RPBE on rescaled r2SCAN geometries gives a free-standing 0.8 nm diameter [110] nanowire of IrAl in Pm-3m (16 atoms per repeat, as Al8Ir8) (remark: this method missed its lab check on elements' work functions) a workfunction ϕ of 4.36 eV.
RPBE on rescaled rev-vdW-DF2 geometries predicts that P-doped Ru(0001) (one substitutional dopant, site 2.1 Å below the surface) (remark: the same calculation in rev-vdW-DF2 missed its lab check on pure metals) has a substitutional impurity formation energy (μ_P set by gaseous PH3 minus 3/2 H2, μ_Ru by bulk solid Ru) of 0.44 eV and a seg. energy (ref. like site at depth 4.2 Å, negative favors this site) of -0.29 eV.
PBEsol ΔSCF on r2SCAN geometries gives the Ge_Si–O_i pair in silicon (Si) (charge 0, atom: O with 2 Si at 1.61 Å, part of the defect) (remark: such values missed their lab check; one k-point can split like atoms by about 0.3 eV) an O 1s XPS chemical shift vs. interstitial O (q = 0) of 0.02 eV.
DFT (LDA) gives an anatase TiO2 supercell of 16 formula units with 2 Ti replaced by In and 1 O vacancy (lowest arrangement found, stress-free, space group Pm, the ideal anatase cell's axes a ≤ b, single domain at 0 K and fixed strain) (remark: the same calculation in r2SCAN+rVV10 missed its lab check) an average static dielectric constant of 38.2, a total (electronic + ionic) dielectric constant along a of 53.5, a static dielectric constant along b of 38.3 and a static dielectric constant along c of 22.7.